First-principles data

Compound & Space group & Case & Theory & Remark & Surface energy [J/m2] \\
\hline
ZrNbO3N & P21 & (111) surface & r2SCAN & - & 1.3 \\
Co2TiGe & Fm-3m & (110) surface & r2SCAN & - & 2.2 \\
SmRu2B2 & Fddd & (010) surface & r2SCAN & - & 2.1 \\
HgCoF$_6$ (mercury cobalt fluoride) & Fm$\bar{3}$m & (3 1 1) face & r2SCAN & - & 0.2 \\
BaSb$_2$Te$_4$(0001) surface & R$\bar{3}$m & - & r2SCAN & - & 0.0 \\
Mn$_2$Fe$_5$GaN$_8$ (manganese iron gallium nitride) & I$\bar{4}$m2 & (1 0 0) face & r2SCAN & - & 1.5 \\
orthorhombic bismuth tantalate(0 1 0) surface & - & - & r2SCAN & may be polar & 1.6 \\
Sr$_3$Tc$_4$O$_{12}$ (strontium technetium oxide) & R$\bar{3}$m & (0001) face & r2SCAN & - & 1.4 \\